B3LYP-D4/C-PCM with no outer waters gives [Pb(NH₃)₂(OH)(H₂O)]⁺ in aqueous solution (distorted seesaw, singlet) a shortest bond length from Pb to ammonia of 2.501 Å, a longest bond length from Pb to ammonia of 2.545 Å, a Pb–O(hydroxide) bond distance of 2.244 Å and a Pb–O(water) bond distance of 2.817 Å.
B3LYP-D4/C-PCM with no outer waters predicts that aqueous [Pb(NH3)5]²⁺ (roughly square pyramidal, singlet) has a shortest bond length from Pb to ammonia of 2.494 Å and a longest bond length from Pb to ammonia of 2.689 Å.